Simulation summary

compound & symmetry & system & theory & remark & result \\
\hline
Hf5In3 & - & (110) film, about 11 Å thick ({100} on the underlying cubic axes), with Sn for the outermost In & HSE06 hybrid DFT & - & D(E) averaged from about 0.2 eV below to about 0.2 eV above E$_F$ 0.656 states/eV per atom \\
triclinic Mo1 S3 Se1 V1 & P1, #1 & Ta replacing Mo (next to 4 S and 2 Se), 1 in 4 & HSE06+D3(BJ) & doubtful: it includes the strain energy of another functional's geometry & energy of substitution -1.21 eV \\